Computed values

non-crystalline InGaZnO₄, In atom (bonded to 4 O and 1 H; to 5 O without the defect; 1.97 Å from the defect) at an O vacancy holding one H (charge -1; as H on metal; the missing O was bonded to 1 In and 2 Zn; nearest metals Zn at 1.9 Å, In at 2.2 Å, Zn at 2.4 Å, Ga at 3.0 Å and Zn at 3.5 Å) by LAK on r²SCAN geometries (remark: such values missed their lab check, which had only other elements; a learned potential made the glass; metals trap two of the electrons, and in HSE06 such forms are almost never as stable as charge +1) -> quadrupole coupling C_Q of ¹¹⁵In -161 MHz